bare Ru(0001) surface versus a methylated amorphous SiO₂ surface used to model SiOCH, with 2.8 Si-CH₃ and 1.4 OH per nm², initial uptake of RuO4 after the inhibitor trimethoxy(propyl)silane (100 Pa; a layer with a one-molecule gap in each cell wherever it stays), at 10 Pa precursor
functional: transition-state theory on optB88-vdW//r²SCAN+rVV10 (no better than guessing on published processes)
remark: r2SCAN+rVV10 missed its lab check on sticking probabilities; first steps on ideal surfaces, not a film's selectivity; one patch of a glass that a learned potential made; the slab may have a lower form; this approach missed its lab check on selectivity; uptake on Ru(0001) may be too high; uptake on SiOCH may be too low
log10 of the uptake rate on Ru(0001) over that on SiOCH (150 °C): 12.0
log10 of the uptake rate on Ru(0001) over that on SiOCH (250 °C): 10.5
log10 of the uptake rate on Ru(0001) over that on SiOCH (350 °C): 9.5